Compound & Space group & Case & Method & Result \\
\hline
Co$_{2}$NdBaO$_{5}$ & Pmmm & - & r2SCAN & formation energy -2.30 eV per atom \\
PtTaTe$_{5}$ & Cmcm & - & r2SCAN+D4 & formation energy -0.40 eV per atom \\
Sn$_{2}$Sc & I4$_{1}$/amd & - & r2SCAN & elongation of the equilibrium shape 1; flatness of the equilibrium shape 1.11; share of the equilibrium shape on its main form of face 38 %; mean surface energy of the equilibrium shape 0.83 J/m²; formation energy of a 5 nm particle -0.320 eV per atom; sphericity of the equilibrium shape 0.95 \\
PbTa3S6 & P63/mcm & - & r2SCAN & density 7.17 g/cm³; energy above competing phases -58 meV/atom; cohesive energy 5.63 eV/atom; states at Fermi level 0.26 per eV per atom \\
CoAl31O48 & R3 & - & r2SCAN & net magnetic moment 0.00 μB per atom \\
NiLiSb$_{2}$ & P-3m1 & - & r2SCAN & formation energy -0.38 eV per atom \\
InGe$_{2}$SbTe$_{5}$ & P3m1 & - & HSE06 & theoretical least direct gap 0.86 eV \\
TmFe2B2 & I4/mmm & (001) surface & RPBE & adsorption energy of H by RPBE -0.70 eV; adsorption energy of OH by RPBE -1.81 eV; adsorption energy of H less that of OH by RPBE 1.10 eV \\